the aqueous cleavage of the Sn-O bond of Sn(CH3)2(OH)-OSn(OH)2CH3 (a cluster model of a tin-oxo resist) by H2O2 (keeping its O-O bond), 3 further explicit waters, etchant at 1 mol/L, a path on which the metal first binds the new group; ωB97M-V/C-PCM//B3LYP-D4 (remark: this method missed its lab check; includes the metal's uptake of water; the metal may hold too few waters; forms with a further bridge, which can be much lower, were left out); Gibbs energy of the reactant complex relative to the separated reactants (25 °C): -17.3 kJ/mol; Gibbs energy of the first transition state relative to the separated reactants (Sn-O forms and H transfer, 25 °C): 11.2 kJ/mol; Gibbs energy of the intermediate relative to the separated reactants (with the bond whole and a new group other than water on the metal, 25 °C): -19.9 kJ/mol; Gibbs energy of the product complex relative to the separated reactants (25 °C): -6.2 kJ/mol
the aqueous cleavage of the Zr-O bond of Zr(OH)3-OZr(OH)3 (a cluster model of ZrO2) by H3PO4, 2 further explicit waters, etchant at 1 mol/L, a path on which the metal first binds the new group; PBE0-D3(BJ)/SMD//B3LYP-D4 (remark: this method missed its lab check; includes the metal's uptake of water; the metal may hold too few waters; forms with a further bridge, which can be much lower, were left out); Gibbs energy of the reactant complex relative to the separated reactants (25 °C): -69.5 kJ/mol; Gibbs energy of the first transition state relative to the separated reactants (Zr-O forms, 25 °C): -59.7 kJ/mol; Gibbs energy of the first intermediate relative to the separated reactants (with the bond whole and a new group other than water on the metal, 25 °C): -92.1 kJ/mol; Gibbs energy of the second transition state relative to the separated reactants (H transfer, 25 °C): -79.7 kJ/mol; Gibbs energy of the second intermediate relative to the separated reactants (with the bond whole and a new group other than water on the metal, 25 °C): -99.3 kJ/mol; Gibbs energy of the third transition state relative to the separated reactants (Zr-O forms, 25 °C): -96.7 kJ/mol
Si-Si cleavage step of SiGe etching by aqueous HF (modeled with the Si(OH)3-Si(SiH3)2GeH3 cluster), 3 further explicit waters, etchant at 1 mol/L, associative path; ωB97M-V/C-PCM//B3LYP-D4 (remark: this method missed its lab check); Gibbs energy of the reactant complex relative to the separated reactants (25 °C): 31.8 kJ/mol; Gibbs energy of the first transition state relative to the separated reactants (Si-F forms, 25 °C): 61.7 kJ/mol; Gibbs energy of the first intermediate relative to the separated reactants (adduct, 25 °C): 40.5 kJ/mol; Gibbs energy of the second transition state relative to the separated reactants (Si-Si breaks, 25 °C): 60.2 kJ/mol; Gibbs energy of the second intermediate relative to the separated reactants (with the bond broken and a new group on the center, 25 °C): 43.3 kJ/mol; Gibbs energy of the product complex relative to the separated reactants (25 °C): -93.5 kJ/mol
cleavage of the Si–Si bond in the Si cluster model SiH2(SiH3)-SiH3 by aqueous F⁻, 2 further explicit waters, etchant at 1 mol/L, associative path; DLPNO-CCSD(T)/CBS//B3LYP-D4 plus ωB97M-V/SMD solvation (remark: this method missed its lab check); Gibbs energy of the reactant complex relative to the separated reactants (25 °C): 32.0 kJ/mol; Gibbs energy of the first transition state relative to the separated reactants (Si-F forms, 25 °C): 56.2 kJ/mol; Gibbs energy of the first intermediate relative to the separated reactants (adduct, 25 °C): 47.6 kJ/mol; Gibbs energy of the second intermediate relative to the separated reactants (with the bond broken and a new group on the center, 25 °C): 86.9 kJ/mol; Gibbs energy of the third transition state relative to the separated reactants (Si-O forms and H transfer, 25 °C): 91.3 kJ/mol; Gibbs energy of the product complex relative to the separated reactants (25 °C): -32.0 kJ/mol
H2O2-mediated cleavage of the Hf–N bond in aqueous solution (O–O bond preserved, oxidised hafnium nitride surface modelled as a HfF3-NHHf(OH)3 cluster), 3 further explicit waters, etchant at 1 mol/L, a path on which the metal first binds the new group; r²SCAN-D4/SMD//B3LYP-D4 (remark: this method missed its lab check; includes the metal's uptake of water; the metal may hold too few waters; forms with a further bridge, which can be much lower, were left out); Gibbs energy of the reactant complex relative to the separated reactants (25 °C): -178.1 kJ/mol; Gibbs energy of the first transition state relative to the separated reactants (Hf-O forms, 25 °C): -156.2 kJ/mol; Gibbs energy of the first intermediate relative to the separated reactants (with the bond whole and a new group other than water on the metal, 25 °C): -190.0 kJ/mol; Gibbs energy of the second transition state relative to the separated reactants (H transfer, 25 °C): -188.8 kJ/mol; Gibbs energy of the second intermediate relative to the separated reactants (with the bond whole and a new group other than water on the metal, 25 °C): -211.2 kJ/mol; Gibbs energy of the third transition state relative to the separated reactants (Hf-N breaks, 25 °C): -147.1 kJ/mol
Ge–Ge bond oxidation in GeH2(GeH3)-GeH3 (a germanium cluster model) by H2O2 in aqueous solution, 4 further explicit waters, etchant at 1 mol/L, one-step oxidation; LC-ωPBE-D3(BJ)/SMD//B3LYP-D4 (remark: this method missed its lab check); Gibbs energy of the reactant complex relative to the separated reactants (25 °C): 24.1 kJ/mol; Gibbs energy of the transition state relative to the separated reactants (2 Ge-O bonds form, Ge-Ge breaks and O-O breaks, 25 °C): 189.1 kJ/mol; Gibbs energy of the product complex relative to the separated reactants (25 °C): -329.7 kJ/mol
Si-O bond breaking by H3PO4 in the water-solvated Si(CH3)F2-OSiH3 cluster model of a low-permittivity organosilicate, 3 further explicit waters, etchant at 1 mol/L, associative path; ωB97M-V/SMD//B3LYP-D4 (remark: this method missed its lab check); Gibbs energy of the reactant complex relative to the separated reactants (25 °C): 31.4 kJ/mol; Gibbs energy of the first transition state relative to the separated reactants (Si-O forms, 25 °C): 52.0 kJ/mol; Gibbs energy of the first intermediate relative to the separated reactants (adduct, 25 °C): 47.8 kJ/mol; Gibbs energy of the second transition state relative to the separated reactants (H transfer, 25 °C): 68.4 kJ/mol; Gibbs energy of the second intermediate relative to the separated reactants (adduct, 25 °C): 60.7 kJ/mol; Gibbs energy of the product complex relative to the separated reactants (25 °C): 38.4 kJ/mol
aqueous oxidation of the Ge-Ge bond of Ge(OGeH3)2(GeH3)-GeH3 (a cluster model of germanium under its native oxide) by peracetic acid, 3 further explicit waters, etchant at 1 mol/L, multistep oxidation; PBE0-D3(BJ)/SMD//B3LYP-D4 (remark: this method missed its lab check); Gibbs energy of the reactant complex relative to the separated reactants (25 °C): 10.8 kJ/mol; Gibbs energy of the first transition state relative to the separated reactants (Ge-O forms and 4 H transfers, 25 °C): 69.4 kJ/mol; Gibbs energy of the intermediate relative to the separated reactants (adduct, 25 °C): 36.8 kJ/mol; Gibbs energy of the second transition state relative to the separated reactants (2 Ge-O bonds form, Ge-Ge breaks and O-O breaks, 25 °C): 87.3 kJ/mol; Gibbs energy of the product complex relative to the separated reactants (25 °C): -354.2 kJ/mol
HF2⁻-induced Ge–O bond breaking in the oxidized-SiGe model compound Ge(OH)F2-OSiH3 in water, 3 further explicit waters, etchant at 1 mol/L, associative path; PBE0-D3(BJ)/SMD//B3LYP-D4 (remark: this method missed its lab check); Gibbs energy of the reactant complex relative to the separated reactants (25 °C): 14.7 kJ/mol; Gibbs energy of the first intermediate relative to the separated reactants (adduct, 25 °C): -28.0 kJ/mol; Gibbs energy of the second transition state relative to the separated reactants (Ge-F forms and H transfer, 25 °C): -2.5 kJ/mol; Gibbs energy of the second intermediate relative to the separated reactants (adduct, 25 °C): -29.8 kJ/mol; Gibbs energy of the third intermediate relative to the separated reactants (adduct, 25 °C): -36.8 kJ/mol; Gibbs energy of the fourth transition state relative to the separated reactants (Ge-O breaks, 25 °C): -8.3 kJ/mol
water attack on Si(OH)3-OH with Si–O bond rupture under aqueous conditions, 4 further explicit waters, in pure water, associative path; DLPNO-CCSD(T)/CBS//B3LYP-D4 plus ωB97M-V/SMD solvation (remark: this method missed its lab check); Gibbs energy of the reactant complex relative to the separated reactants (25 °C): 14.7 kJ/mol; Gibbs energy of the first intermediate relative to the separated reactants (adduct, 25 °C): 97.0 kJ/mol; Gibbs energy of the second intermediate relative to the separated reactants (adduct, 25 °C): 61.4 kJ/mol; Gibbs energy of the third transition state relative to the separated reactants (Si-O breaks, 25 °C): 63.9 kJ/mol; Gibbs energy of the product complex relative to the separated reactants (25 °C): 14.6 kJ/mol
the aqueous cleavage of the Zr-O bond of Zr(OH)3-OZr(OH)3 (a cluster model of ZrO2) by F⁻, 6 further explicit waters, etchant at 1 mol/L, a path on which the metal first binds the new group; LC-ωPBE-D3(BJ)/SMD//B3LYP-D4 (remark: this method missed its lab check; includes the metal's uptake of water; the metal may hold too few waters; forms with a further bridge, which can be much lower, were left out); Gibbs energy of the reactant complex relative to the separated reactants (25 °C): -87.5 kJ/mol; Gibbs energy of the first transition state relative to the separated reactants (Zr-F forms, 25 °C): -51.2 kJ/mol; Gibbs energy of the intermediate relative to the separated reactants (with the bond whole and a new group other than water on the metal, 25 °C): -124.6 kJ/mol; Gibbs energy of the second transition state relative to the separated reactants (Zr-O breaks, 25 °C): -69.8 kJ/mol; Gibbs energy of the product complex relative to the separated reactants (25 °C): -105.6 kJ/mol